Computed values

Calculations on Tl2VBr4F2 (I4/mmm) with r2SCAN+U+rVV10 shifted to the HSE06 gap yield an ordinary refractive index at 589 nm of 2.34 and a refractive index n_c at 589 nm of 2.20.